DFT results

orthorhombic La₄Cu₄As₃P in Imm2, external pressure of 3 GPa
functional: r2SCAN
lattice constant a: 4.082 Å
lattice constant b: 17.00 Å
lattice constant c: 7.080 Å
density: 7.204 g/cm³
mean distance to the nearest neighbour: 2.602 Å
shortest distance from P to its first shell of neighbours: 2.291 Å

PtNi4Zn in Cmmm, spins ferromagnetic
functional: r2SCAN
density of states within about 0.2 eV of the Fermi level: 0.940 states/eV per atom
spin polarisation near the Fermi level: -61.69 %
largest spin moment on one atom: 0.645 μB